r2SCAN meta-GGA run on SnAl₂O₄ (space group Ama2) finished: calculated least direct gap = 4.08 eV, calculated band gap with spin-orbit coupling = 4.04 eV
r2SCAN meta-GGA run on CuAl3P2Se2 (space group P-4m2) finished: vibrational free energy (50 K) = 46 meV/atom, vibrational free energy (100 K) = 43 meV/atom, vibrational free energy (200 K) = 29 meV/atom, vibrational free energy (298 K) = 6 meV/atom, vibrational free energy (600 K) = -106 meV/atom, vibrational free energy (1000 K) = -311 meV/atom
r2SCAN+rVV10 run on Tl4PbI6 (space group Pbam) finished: rms displacement along one axis at 0 K (Tl) = 0.050 Å, rms displacement along one axis at 0 K (Pb) = 0.043 Å, rms displacement along one axis at 0 K (I) = 0.049 Å
HSE06 hybrid DFT run on SnSrOSe (space group Pnma) finished: electronic permittivity = 6.12, refractive index = 2.47, birefringence = 0.393, reflectance below the gap = 0.180, electronic polarisability = 14.4 Å³ per formula unit
r2SCAN with spin–orbit coupling run on tetragonal KSbF₆ (space group P4₂/mcm), conduction-band electrons finished: Seebeck coefficient at 300 K (doping 1e+18 per cm³) = -479 μV/K, Seebeck coefficient at 300 K (doping 1e+19 per cm³) = -284 μV/K, Seebeck coefficient at 300 K (doping 1e+20 per cm³) = -113 μV/K, Seebeck coefficient at 300 K (doping 1e+21 per cm³) = -25 μV/K
HSE06 with spin–orbit coupling run on pyrite-type MgTe₂, free holes finished: Seebeck coefficient at 900 K (doping 1e+18 per cm³) = 711 μV/K, Seebeck coefficient at 900 K (doping 1e+19 per cm³) = 513 μV/K, Seebeck coefficient at 900 K (doping 1e+20 per cm³) = 315 μV/K, Seebeck coefficient at 900 K (doping 1e+21 per cm³) = 123 μV/K
PBEsol with spin–orbit coupling run on BiY₂Sb (space group R3̄m) finished: resistivity rise at 300 K = 0.35 % per K, resistivity at 77 K = 3.8 μΩ cm, resistivity of 8nm wire along best of three axes at 300 K = 80 μΩ cm, current weighted mean free path at 300 K = 22 nm, Drude lifetime at 300 K = 31 fs, electronic thermal conductivity by Wiedemann Franz at 300 K = 33 W/(m K)
r2SCAN meta-GGA run on SrP₂ (space group P2₁/c) finished: highest polar longitudinal frequency = 428 cm-1